Relaxed structures from a DFT study of C on P's site at the P core of the 30° Shockley partial in InP (F-43m)

They can include metastable forms and reference structures, such as a clean host or a free molecule. Learned potentials proposed many of the starting structures, and made any amorphous part.

The defect in the dipole's cell (CIn288P287, charge -1), relaxed in r2SCAN:
576
Lattice="22.3452 -20.4671 0.9988 21.172 20.4671 -0.9253 0 0 16.707" pbc="T T T"
P 13.005 9.784 -0.405
In 27.548 7.226 -0.255
P 27.512 9.782 -0.254
In 15.433 10.629 -0.274
In 29.903 10.663 -0.339
P 17.895 6.39 -0.227
P 25.142 6.376 -0.195
In 20.315 7.234 -0.192
P 20.294 9.791 -0.205
In 22.709 10.651 -0.2
P 15.47 13.191 -0.247
P 22.727 13.209 -0.159
In 17.896 14.043 -0.17
In 25.134 14.102 -0.193
In 25.216 3.821 -0.135
P 17.975 16.6 -0.075
P 25.208 16.654 -0.108
In 20.404 17.468 -0.053
In 15.835 0.44 0.03
In 22.937 0.413 0.022
P 13.497 -0.479 0.133
In 27.998 -2.98 0.234
In 13.528 -3.033 0.291
P 30.531 -7.23 0.392
P 32.979 -3.74 0.37
In 11.169 -6.554 0.484
In 32.951 -6.321 0.485
P 11.21 -4.044 0.491
P 8.73 -7.265 0.625
In 6.362 -2.646 0.773
In 35.422 -2.926 0.851
C 6.421 -0.425 0.874
In 4.384 0.35 0.983
P 42.978 -0.442 1.101
In 40.586 0.423 1.169
P 35.625 -0.393 1.282
P 4.454 2.948 1.252
In 6.87 3.85 1.322
P 6.927 6.404 1.426
In 35.929 3.887 1.519
P 9.94 -0.629 1.61
P 35.97 6.439 1.559
In 9.364 7.203 1.617
P 11.88 2.916 1.713
P 33.522 3.13 1.689
In 31.144 7.296 1.702
P 31.126 9.842 1.731
In 11.797 10.673 1.665
In 14.285 3.821 1.842
P 14.24 6.379 1.762
P 28.761 6.39 1.827
P 16.655 9.786 1.825
In 26.313 10.644 1.839
In 28.825 3.83 1.888
P 21.524 6.378 1.903
In 16.663 7.227 1.851
In 23.936 7.23 1.893
P 23.907 9.786 1.884
In 19.076 10.635 1.881
P 19.099 13.193 1.921
P 26.308 13.198 1.876
In 21.516 14.052 1.934
P 31.266 -0.452 1.978
P 19.179 2.976 1.952
P 26.426 2.97 1.957
In 21.592 3.823 1.967
P 21.583 16.607 2.031
In 23.998 17.484 1.988
P 24.174 -0.442 2.108
In 12.205 0.401 2.136
In 19.336 0.426 2.131
In 26.575 0.416 2.07
P 16.936 -0.427 2.179
P 19.539 -17.483 2.299
In 21.951 -16.628 2.251
P 22.012 -14.066 2.337
In 24.433 -13.223 2.343
In 21.996 -6.395 2.339
P 21.928 -3.839 2.262
In 17.094 -2.98 2.297
In 24.342 -2.994 2.27
In 33.512 0.663 2.333
In 17.202 -13.194 2.398
P 24.449 -10.66 2.373
P 17.202 -10.639 2.427
In 19.612 -9.796 2.376
In 26.869 -9.812 2.418
P 26.858 -7.25 2.385
P 19.584 -7.239 2.358
In 14.747 -6.401 2.446
P 14.701 -3.845 2.404
P 29.234 -3.839 2.356
In 31.655 -2.95 2.394
In 29.28 -6.397 2.46
In 9.944 -3.081 2.475
P 31.732 -10.685 2.562
In 12.372 -9.813 2.566
P 12.353 -7.265 2.607
P 34.167 -7.218 2.601
In 7.616 0.327 2.586
In 7.519 -6.37 2.702
P 7.526 -3.821 2.744
In 36.602 -6.398 2.829
P 36.665 -3.838 2.921
In 39.115 -3.008 3.018
P 3.043 -0.43 3.048
In 0.65 0.427 3.138
P 39.379 -0.458 3.237
In 36.988 0.374 3.352
P 8.102 2.835 3.358
P 37.102 2.96 3.572
In 10.536 3.684 3.728
P 10.574 6.283 3.725
In 34.774 7.271 3.664
In 32.379 3.991 3.805
P 32.342 6.52 3.794
In 12.987 7.199 3.832
P 13.004 9.778 3.772
In 29.919 10.682 3.826
In 27.555 7.245 3.916
P 27.523 9.8 3.918
In 15.429 10.634 3.903
P 15.458 13.198 3.93
P 15.519 2.969 3.967
P 30.035 2.97 3.963
In 17.945 3.815 4.025
In 25.216 3.825 4.037
P 17.885 6.373 3.951
P 25.151 6.382 3.978
In 20.304 7.222 3.986
P 20.287 9.779 3.97
In 22.701 10.636 3.976
P 22.716 13.193 4.015
In 17.886 14.043 4.01
In 25.126 14.06 3.98
In 30.123 0.39 4.105
P 22.813 2.971 4.062
P 17.953 16.601 4.114
P 25.191 16.615 4.061
In 20.378 17.469 4.123
P 27.732 -0.451 4.197
P 20.577 -0.438 4.204
In 15.645 0.423 4.231
In 22.972 0.418 4.186
P 23.148 -17.479 4.334
In 25.581 -16.645 4.324
In 20.717 -2.99 4.345
In 18.324 -16.631 4.395
P 25.638 -14.077 4.432
In 20.802 -13.214 4.429
P 23.209 -7.247 4.436
In 18.376 -6.395 4.449
P 18.315 -3.84 4.378
P 25.565 -3.848 4.378
In 27.985 -2.994 4.419
P 13.209 -0.435 4.361
P 18.391 -14.066 4.474
In 28.056 -13.213 4.505
P 20.814 -10.652 4.463
P 28.092 -10.647 4.52
In 16.001 -9.798 4.526
In 23.231 -9.807 4.457
P 15.973 -7.246 4.517
In 25.629 -6.405 4.463
P 32.993 -3.728 4.543
In 13.467 -2.985 4.472
P 13.6 -10.653 4.621
In 30.521 -9.799 4.63
P 30.535 -7.224 4.568
In 11.106 -6.35 4.668
In 32.955 -6.313 4.66
P 11.052 -3.763 4.682
P 8.718 -7.23 4.78
In 6.436 -2.984 4.907
In 35.462 -2.969 5.021
P 6.73 -0.432 4.958
In 4.291 0.402 5.131
In 33.597 0.657 5.131
P 42.913 -0.439 5.271
In 40.519 0.425 5.365
P 4.444 2.964 5.417
In 6.886 3.786 5.43
P 35.843 -0.469 5.484
P 6.932 6.359 5.581
In 35.956 3.896 5.677
P 35.978 6.446 5.741
In 9.359 7.194 5.779
In 11.794 10.67 5.838
P 11.827 2.881 5.913
P 33.565 3.11 5.862
P 14.225 6.355 5.943
In 31.136 7.308 5.899
P 31.121 9.853 5.908
In 14.257 3.789 6.027
In 28.813 3.835 6.03
P 28.755 6.395 5.999
In 16.651 7.214 6.025
P 16.648 9.775 5.998
In 26.31 10.626 6.017
P 19.186 2.974 6.126
P 26.416 2.971 6.13
In 21.598 3.82 6.143
P 21.525 6.375 6.078
In 23.936 7.222 6.067
P 23.902 9.777 6.061
In 19.07 10.626 6.056
P 19.095 13.184 6.093
P 26.299 13.177 6.06
In 21.511 14.045 6.107
P 31.471 -0.38 6.181
P 21.575 16.602 6.196
In 23.988 17.475 6.156
P 16.961 -0.437 6.277
P 24.146 -0.446 6.3
In 19.356 0.423 6.266
In 26.537 0.416 6.271
In 21.935 -16.623 6.424
P 21.924 -3.841 6.448
P 19.521 -17.482 6.474
P 22.005 -14.062 6.512
In 24.424 -13.213 6.514
P 24.45 -10.65 6.547
P 19.581 -7.238 6.543
In 21.994 -6.397 6.521
P 14.706 -3.856 6.532
P 29.262 -3.815 6.53
In 17.097 -2.989 6.453
In 24.337 -2.997 6.452
In 17.209 -13.19 6.575
P 17.203 -10.635 6.612
In 19.613 -9.795 6.557
In 26.871 -9.8 6.599
P 26.868 -7.238 6.563
In 14.753 -6.41 6.603
In 29.293 -6.38 6.636
In 31.685 -2.905 6.57
In 12.09 0.4 6.561
P 31.729 -10.693 6.735
In 12.372 -9.82 6.701
P 12.354 -7.273 6.695
P 34.163 -7.22 6.777
In 7.526 -6.44 6.905
In 9.923 -3.101 6.913
In 36.597 -6.402 7.018
P 7.523 -3.897 7.002
P 36.651 -3.844 7.128
In 39.093 -2.993 7.207
P 3.005 -0.432 7.193
In 7.672 0.441 7.204
In 0.614 0.431 7.278
P 39.324 -0.44 7.455
In 36.931 0.452 7.603
P 8.084 2.961 7.572
P 9.924 -0.63 7.742
P 37.104 3.009 7.761
In 34.761 7.284 7.841
In 10.551 3.734 7.935
P 10.572 6.317 7.904
P 13.005 9.788 7.948
In 32.365 3.911 7.953
P 32.348 6.467 7.962
In 12.991 7.213 8.009
In 29.906 10.65 8.014
P 15.547 2.974 8.139
P 29.999 3.004 8.129
P 17.891 6.386 8.126
In 27.547 7.222 8.098
P 20.284 9.781 8.148
P 27.512 9.776 8.099
In 15.434 10.63 8.08
P 15.468 13.192 8.106
In 30.179 0.456 8.211
P 22.809 2.966 8.244
In 17.96 3.834 8.196
In 25.216 3.818 8.218
P 25.141 6.373 8.159
In 20.311 7.226 8.161
In 22.698 10.63 8.153
P 22.7 13.185 8.193
In 17.893 14.042 8.184
In 25.108 14.038 8.158
P 25.131 16.591 8.242
P 27.785 -0.434 8.343
P 17.967 16.6 8.279
In 20.393 17.469 8.301
P 20.531 -0.434 8.392
In 15.85 0.44 8.385
In 22.936 0.412 8.375
P 23.141 -17.478 8.503
In 25.567 -16.623 8.496
In 20.7 -2.986 8.524
P 13.515 -0.481 8.49
In 18.336 -16.621 8.58
P 25.634 -14.063 8.601
In 20.806 -13.21 8.609
P 20.821 -10.649 8.64
In 23.236 -9.804 8.635
P 23.217 -7.244 8.612
In 18.361 -6.391 8.628
In 25.636 -6.398 8.64
P 18.292 -3.833 8.559
P 25.578 -3.839 8.553
In 13.543 -3.036 8.646
In 27.998 -2.98 8.588
P 18.396 -14.059 8.653
In 28.066 -13.236 8.665
P 28.094 -10.665 8.691
In 15.984 -9.794 8.705
P 15.952 -7.237 8.699
P 30.531 -7.231 8.745
P 32.98 -3.74 8.723
P 13.572 -10.626 8.8
In 30.519 -9.807 8.804
In 11.173 -6.566 8.838
In 32.952 -6.322 8.838
P 11.223 -4.051 8.847
P 8.733 -7.277 8.977
In 6.348 -3 9.101
In 35.423 -2.926 9.204
P 6.404 -0.437 9.231
In 4.066 0.462 9.348
P 42.965 -0.44 9.457
In 40.573 0.422 9.523
P 35.631 -0.393 9.636
P 4.408 2.999 9.602
In 6.862 3.821 9.659
P 6.923 6.381 9.777
In 35.93 3.886 9.873
P 35.97 6.439 9.912
P 9.965 -0.638 9.988
P 33.523 3.13 10.042
In 9.36 7.2 9.969
In 11.795 10.671 10.019
P 11.886 2.918 10.069
P 14.241 6.381 10.116
In 31.143 7.298 10.059
P 31.124 9.845 10.092
In 14.293 3.822 10.196
In 28.825 3.83 10.242
P 28.76 6.39 10.183
In 16.665 7.227 10.205
In 23.934 7.224 10.248
P 16.654 9.785 10.179
P 23.904 9.779 10.238
In 19.075 10.633 10.235
In 26.312 10.631 10.195
P 26.306 13.184 10.233
P 31.268 -0.452 10.331
P 19.178 2.975 10.306
P 26.426 2.97 10.311
In 21.592 3.821 10.321
P 21.522 6.376 10.257
P 19.094 13.19 10.275
In 21.51 14.046 10.293
In 26.574 0.416 10.424
P 21.569 16.602 10.385
In 23.984 17.467 10.36
P 16.939 -0.427 10.538
P 24.173 -0.442 10.462
In 12.235 0.405 10.495
In 19.339 0.425 10.486
In 21.942 -16.623 10.605
P 21.928 -3.84 10.616
In 24.341 -2.994 10.624
P 19.532 -17.484 10.653
P 22.009 -14.063 10.691
In 24.427 -13.217 10.698
P 24.448 -10.656 10.727
In 19.612 -9.797 10.73
P 26.859 -7.254 10.739
P 19.583 -7.239 10.712
In 21.996 -6.396 10.693
P 29.234 -3.84 10.71
In 17.097 -2.98 10.652
In 31.655 -2.951 10.748
In 33.515 0.662 10.685
In 17.203 -13.195 10.752
P 17.202 -10.639 10.78
In 26.871 -9.817 10.773
In 14.748 -6.403 10.802
In 29.281 -6.398 10.814
P 14.705 -3.846 10.762
In 9.959 -3.102 10.832
P 31.729 -10.689 10.915
In 12.372 -9.815 10.921
P 12.353 -7.267 10.965
P 34.166 -7.219 10.955
In 7.533 -6.425 11.078
P 7.555 -3.876 11.142
In 36.601 -6.398 11.183
In 7.81 0.416 11.199
P 36.664 -3.839 11.275
In 39.114 -3.008 11.376
P 2.978 -0.442 11.453
In 0.594 0.43 11.521
P 39.383 -0.459 11.6
In 36.991 0.373 11.709
P 8.13 2.923 11.738
P 37.102 2.959 11.926
In 34.774 7.271 12.018
In 10.584 3.717 12.1
P 10.582 6.305 12.081
P 32.343 6.52 12.149
P 13.007 9.786 12.127
In 32.38 3.99 12.158
In 12.996 7.21 12.187
In 29.919 10.683 12.194
P 15.518 2.97 12.324
P 30.035 2.97 12.317
P 17.885 6.373 12.305
P 25.15 6.382 12.334
In 20.305 7.222 12.34
In 27.555 7.245 12.273
P 20.287 9.78 12.324
P 27.523 9.801 12.277
In 15.432 10.637 12.258
In 22.702 10.636 12.331
P 15.46 13.201 12.285
In 25.128 14.058 12.337
P 22.813 2.971 12.417
In 17.945 3.816 12.38
In 25.215 3.825 12.392
P 22.718 13.193 12.369
In 17.887 14.044 12.368
P 25.195 16.613 12.417
P 27.733 -0.451 12.55
In 22.972 0.419 12.541
In 30.124 0.39 12.458
P 17.955 16.602 12.47
In 20.38 17.469 12.488
P 20.578 -0.438 12.561
In 15.646 0.424 12.59
P 23.136 -17.477 12.691
In 25.56 -16.621 12.703
P 18.316 -3.84 12.734
P 25.565 -3.848 12.731
In 20.718 -2.99 12.7
P 13.208 -0.433 12.726
In 18.324 -16.631 12.752
P 18.392 -14.067 12.828
P 25.633 -14.062 12.791
In 20.802 -13.214 12.787
P 20.815 -10.652 12.818
In 23.231 -9.808 12.814
P 23.21 -7.248 12.79
In 18.376 -6.395 12.803
In 25.629 -6.405 12.816
In 13.466 -2.984 12.829
In 27.985 -2.995 12.773
In 28.062 -13.227 12.864
P 28.095 -10.659 12.874
In 16.001 -9.798 12.88
P 15.974 -7.246 12.872
P 30.535 -7.226 12.922
P 32.993 -3.73 12.897
P 13.601 -10.653 12.976
In 30.52 -9.802 12.985
In 11.107 -6.352 13.027
In 32.955 -6.314 13.014
P 11.052 -3.765 13.044
P 8.72 -7.23 13.172
In 6.44 -2.988 13.285
In 35.462 -2.969 13.375
P 6.741 -0.438 13.414
In 4.298 0.404 13.494
In 33.598 0.656 13.485
P 42.914 -0.441 13.667
In 40.52 0.424 13.734
P 35.844 -0.47 13.84
P 4.447 2.966 13.767
In 6.894 3.773 13.851
P 6.937 6.351 13.946
In 35.956 3.896 14.032
P 35.979 6.445 14.095
In 9.36 7.195 14.143
P 33.566 3.108 14.215
In 11.794 10.671 14.195
P 11.828 2.885 14.28
P 14.227 6.357 14.298
In 31.137 7.307 14.255
P 31.124 9.85 14.269
In 14.257 3.79 14.387
In 28.813 3.835 14.384
P 21.527 6.378 14.433
P 28.755 6.395 14.354
In 16.653 7.216 14.381
In 23.938 7.228 14.422
P 16.651 9.778 14.352
P 23.906 9.783 14.416
In 19.074 10.629 14.411
In 26.312 10.64 14.375
P 19.103 13.187 14.448
P 26.302 13.192 14.42
P 31.472 -0.38 14.534
P 19.186 2.976 14.48
P 26.417 2.971 14.484
In 21.598 3.823 14.497
In 21.52 14.051 14.466
In 24.009 17.486 14.528
P 16.96 -0.436 14.635
In 19.355 0.425 14.622
In 26.538 0.416 14.624
P 21.593 16.606 14.551
P 24.147 -0.446 14.654
P 19.522 -17.481 14.831
In 21.936 -16.624 14.79
P 21.925 -3.841 14.803
In 17.095 -2.988 14.808
In 24.338 -2.997 14.805
P 22.006 -14.063 14.87
In 17.21 -13.19 14.929
In 24.425 -13.216 14.884
P 24.45 -10.653 14.905
In 19.613 -9.795 14.912
P 19.582 -7.238 14.896
P 26.868 -7.24 14.915
In 21.994 -6.397 14.875
P 14.704 -3.855 14.889
P 29.261 -3.816 14.883
In 31.685 -2.906 14.924
In 12.052 0.393 14.918
P 17.204 -10.635 14.965
In 26.872 -9.803 14.951
In 14.753 -6.408 14.959
In 29.292 -6.38 14.99
P 31.73 -10.693 15.09
In 12.373 -9.819 15.057
P 12.356 -7.272 15.053
P 34.163 -7.22 15.132
In 7.514 -6.382 15.284
In 9.9 -3.088 15.267
In 36.598 -6.402 15.373
P 7.492 -3.838 15.417
P 36.652 -3.844 15.482
In 39.094 -2.993 15.564
P 3.072 -0.43 15.582
In 0.675 0.426 15.657
P 39.321 -0.441 15.818
In 7.505 0.336 15.815
In 36.929 0.453 15.96
P 8.065 2.899 15.97
P 9.882 -0.621 16.081
P 37.104 3.009 16.116
In 34.761 7.284 16.194
In 10.519 3.714 16.297
In 32.365 3.908 16.306
P 10.568 6.304 16.261
P 32.351 6.463 16.315
In 12.985 7.207 16.363
P 15.547 2.976 16.495
P 29.999 3.003 16.482
In 30.179 0.455 16.564
P 22.81 2.967 16.597
In 17.96 3.836 16.55
P 20.531 -0.433 16.746
P 27.785 -0.434 16.696
P 23.156 -17.48 16.859
In 25.592 -16.654 16.88
In 18.337 -16.621 16.937
P 18.293 -3.833 16.912
P 25.578 -3.839 16.906
In 20.699 -2.986 16.877
P 18.396 -14.059 17.008
P 25.642 -14.083 16.961
In 20.806 -13.21 16.966
In 28.065 -13.232 17.022
P 28.094 -10.662 17.045
P 20.821 -10.65 16.995
In 23.236 -9.804 16.991
P 23.217 -7.244 16.966
In 18.362 -6.39 16.982
In 25.636 -6.397 16.991
In 15.985 -9.793 17.058
P 15.954 -7.236 17.053
P 13.574 -10.626 17.153
In 30.519 -9.806 17.159
